Calculated properties

r2SCAN meta-GGA gives tetragonal ZrNbAg [P4/nmm, No. 129] (remark: metallic, and in good metals electrons carry most of the heat) a ratio of bulk to shear moduli (K/G) of 2.91, a longitudinal sound velocity of 4.74 km s⁻¹, a v_t of 2.30 km s⁻¹, an average elastic wave velocity v_m of 2.59 km s⁻¹, a Debye temperature θ_D of 288 K and a κ_ph,min of 0.72 W m-1 K-1.
r2SCAN+U gives orthorhombic Mg14MnFeO16 [Pmmm, No. 47] a ratio of bulk to shear moduli (K/G) of 1.36, a longitudinal sound velocity of 9.22 km s⁻¹, a v_t of 5.61 km s⁻¹, an average elastic wave velocity v_m of 6.20 km s⁻¹, a Debye temperature θ_D of 872 K and a κ_ph,min of 2.5 W m-1 K-1.